Calculated properties

InB2N3 in Cm was studied in PET-OMAD-S (machine-learned potential), where its lowest zone-centre optic mode frequency (negative when imaginary) equals 154.9 1/cm.
Within DFT (LDA), ordered Sn0.25Ge0.75 in C2/m, monoclinic (remark: doubtful: it includes the strain energy of another functional's geometry) is found to have a total energy with respect to the P-4m2-ordered phase of -7.290 meV/atom.
WMo3S3Te5 in Cm, monoclinic was studied in SCAN, where its computed bandgap energy equals 0.63 eV.
Within DFT (PBE), Pb2GeSi5 in Cm is found to have a heat of formation of 0.30 eV atom⁻¹.